Computed values

formula & space group & functional & electron effective mass m* [m0] \\
\hline
monoclinic PuTl$_2$RbF$_6$ & No. 14 & DFT (r2SCAN) & 1.30 \\
H3SI & R3m & r2SCAN+rVV10 & 0.70 \\
Li3NpBr8 & C2/m & r2SCAN+rVV10 & 6.80 \\
SrMg(SO4)2 & R-3 & DFT (r2SCAN) & 0.49 \\